{"formula": "monoclinic ZrO2", "sg": "P21/c", "case": "Cl on O's site next to Si on Zr's site, charge 0, spin 1/2, on the O site with 3 Zr at a mean 2.09 Å, about C1 symmetry, nucleus: Cl with 1 Si at 2.35 Å, 2 Zr at 2.54 Å and 1 O at 2.70 Å, part of the defect, 2.54 Å from the atom with the most spin", "xc": "DD-PBE0 on HSE06 geometries", "remark": "this charge is never the stable one; the isotropic part lacks core polarization", "³⁵Cl isotropic hyperfine coupling constant [MHz]": 0.47, "b(³⁵Cl) (with A∥ = a + 2b) [MHz]": 0.64}
{"formula": "4H-SiC", "sg": "P63mc", "case": "Cl on C's site next to interstitial N, 4H polytype, charge -1, spin 1/2, on the hexagonal site of C, about Cs symmetry, nucleus: Cl with 3 Si at 1.94 to 2.41 Å and 1 N at 2.16 Å, part of the defect, 1.94 Å from the atom with the most spin", "xc": "HSE", "remark": "the isotropic part lacks core polarization; in a test radical the isotropic part was over 25% off the all-electron value", "³⁵Cl isotropic hyperfine coupling constant [MHz]": 23.7, "b(³⁵Cl) (with A∥ = a + 2b) [MHz]": 3.01}